Simulation summary

When B2CoMn (Pmn21, #31) is calculated with SevenNet-l3i5 (machine-learned potential), the arithmetic mean of the Voigt and Reuss shear moduli is 103.6 GPa and the E_VRH is 275.6 GPa.
We ran PBE on KNb2O6Sc (P4/mmm, #123) and found that its volume per atom is 13 A^3/atom.